{"formula": "LaCuOS", "sg": "P4/nmm", "case": "Se substituting for S, 1 in 8", "xc": "r2SCAN meta-GGA", "a-axis length [Å]": 3.989, "c [Å]": 8.560, "average of the 4 shortest interatomic distances from the doping site [Å]": 2.537, "change in cell volume per atom [%]": 1.012}
{"formula": "NiPt₃Si₄", "sg": "#6", "xc": "GGA-PBE", "a-axis length [Å]": 5.500, "lattice constant b [Å]": 3.570, "c [Å]": 5.948, "∠(a, c) of the conventional cell [degrees]": 90.21}
{"formula": "BGaNP", "sg": "#31", "xc": "r2SCAN meta-GGA", "a-axis length [Å]": 3.194, "lattice constant b [Å]": 5.544, "c [Å]": 5.287}
{"formula": "AgAuTa₆", "sg": "#200", "case": "Pd substituting for Ag, sublattice concentration 1/4", "xc": "GGA-PBEsol", "a-axis length [Å]": 5.174, "average of the 12 shortest interatomic distances from the doping site [Å]": 2.877, "change in cell volume per atom [%]": -0.337}
{"formula": "Ba₂Pt₃Sb₃Sr", "sg": "#155", "case": "Sn substituting for Sb, sublattice concentration 1/12", "xc": "GGA-PBEsol", "a-axis length [Å]": 7.852, "c [Å]": 14.15, "average of the 3 shortest interatomic distances from the doping site [Å]": 2.604, "change in cell volume per atom [%]": -0.068}
{"formula": "YTlBr4", "sg": "Cmmm", "xc": "GGA-PBEsol", "a-axis length [Å]": 10.20, "lattice constant b [Å]": 10.46, "c [Å]": 4.226, "D_calc [g/cm3]": 4.512, "mean distance to the closest neighbouring atom [Å]": 2.832, "minimum distance between any two atoms [Å]": 2.719}
{"formula": "SnGe", "sg": "P63mc", "xc": "DFT-LDA", "a-axis length [Å]": 4.261, "c [Å]": 7.014, "D_calc [g/cm3]": 5.760, "mean distance to the closest neighbouring atom [Å]": 2.613, "shortest distance between non-H atoms [Å]": 2.613}
{"formula": "AlAs₂In₂P", "sg": "#8", "xc": "GGA-PBE", "a-axis length [Å]": 13.90, "lattice constant b [Å]": 4.205, "c [Å]": 5.949, "∠(a, c) of the conventional cell [degrees]": 115.2}
{"formula": "AlAs₆Ga₂In₃", "sg": "#156", "case": "Sn substituting for As (site 6 of 6), sublattice concentration 1/18", "xc": "GGA-PBEsol", "a-axis length [Å]": 4.187, "c [Å]": 20.43, "average of the 4 shortest interatomic distances from the doping site [Å]": 2.659, "change in cell volume per atom [%]": 1.342}
{"formula": "ordered SnS₁.₂₅Se₀.₅Te₀.₂₅", "sg": "#8", "case": "P substituting for Se, sublattice concentration 1/4", "xc": "GGA-PBE", "a-axis length [Å]": 13.15, "lattice constant b [Å]": 7.649, "c [Å]": 7.624, "average of the 3 shortest interatomic distances from the doping site [Å]": 2.639, "change in cell volume per atom [%]": -1.995}
{"formula": "Ag₃AsCa₃P₂", "sg": "#143", "xc": "GGA-PBEsol", "a-axis length [Å]": 6.989, "c [Å]": 4.178}
{"formula": "B₂Ru₂Th", "sg": "#70", "case": "Fe substituting for Ru, 12.5% Fe doping", "xc": "r2SCAN meta-GGA", "a-axis length [Å]": 6.452, "lattice constant b [Å]": 8.982, "c [Å]": 10.07, "average of the 4 shortest interatomic distances from the doping site [Å]": 2.014, "change in cell volume per atom [%]": -1.850}
{"formula": "ordered GaTe₀.₅Se₀.₃₇₅S₀.₁₂₅", "sg": "#156", "xc": "r2SCAN+D3(BJ)", "a-axis length [Å]": 3.900, "c [Å]": 32.73}
{"formula": "NiSSb", "sg": "#198", "xc": "GGA-PBEsol", "a-axis length [Å]": 5.857, "experiment": "a = 5.905 Å (ullmannite, single crystal, natural mineral, Montenarba, Sardinia)"}
{"formula": "Al₃As₂BP₂", "sg": "#156", "case": "Zn substituting for B, sublattice concentration 1/4", "xc": "r2SCAN meta-GGA", "a-axis length [Å]": 3.813, "c [Å]": 12.66, "mean separation between the doped site and its nearest neighbour (NN) [Å]": 2.296, "change in cell volume per atom [%]": 2.463}
{"formula": "perovskite BaZrS3", "sg": "Pnma", "case": "Bi substituting for Zr, 25% Bi", "xc": "r2SCAN meta-GGA", "a-axis length [Å]": 7.228, "lattice constant b [Å]": 10.16, "c [Å]": 7.050, "average of the 6 shortest interatomic distances from the doping site [Å]": 2.696, "change in cell volume per atom [%]": 2.918}
{"formula": "sudburyite (PdSb)", "sg": "P63/mmc", "case": "Pt substituting for Pd, 1 in 16", "xc": "GGA-PBEsol", "a-axis length [Å]": 4.090, "c [Å]": 5.576, "average of the 8 shortest interatomic distances from the doping site [Å]": 2.756, "change in cell volume per atom [%]": 0.105}
{"formula": "Al₃Ga₄Sb₇", "sg": "#160", "xc": "r2SCAN meta-GGA", "a-axis length [Å]": 4.353, "c [Å]": 74.52}
{"formula": "Au4SnBi", "sg": "R3", "case": "In substituting for Bi, 1 in 4", "xc": "GGA-PBE", "a-axis length [Å]": 5.636, "c [Å]": 14.01, "average of the 16 shortest interatomic distances from the doping site [Å]": 3.338, "change in cell volume per atom [%]": -1.122}
{"formula": "B₄MgSc", "sg": "#47", "case": "In substituting for Mg, sublattice concentration 1/4", "xc": "GGA-PBEsol", "a-axis length [Å]": 3.121, "lattice constant b [Å]": 3.520, "c [Å]": 5.334, "average of the 12 shortest interatomic distances from the doping site [Å]": 2.550, "change in cell volume per atom [%]": 1.319}
{"formula": "ordered Sn₀.₂Si₀.₃Ge₀.₅", "sg": "#160", "xc": "GGA-PBE", "a-axis length [Å]": 4.136, "c [Å]": 50.74}
{"formula": "ordered Mg₀.₄Cd₀.₄Hg₀.₂S", "sg": "#160", "xc": "GGA-PBEsol", "a-axis length [Å]": 4.087, "c [Å]": 49.83, "D_calc [g/cm3]": 4.384, "mean distance to the closest neighbouring atom [Å]": 2.485, "minimum distance between any two atoms [Å]": 2.442}
{"formula": "GaO₆Sc₃", "sg": "#148", "case": "Pb substituting for Sc (site 1 of 2), sublattice concentration 1/12", "xc": "r2SCAN meta-GGA", "a-axis length [Å]": 5.275, "c [Å]": 15.04, "average of the 6 shortest interatomic distances from the doping site [Å]": 2.291, "change in cell volume per atom [%]": 3.864}
{"formula": "In3Ga3PAs5", "sg": "P3m1", "xc": "GGA-PBE", "a-axis length [Å]": 4.182, "c [Å]": 20.73}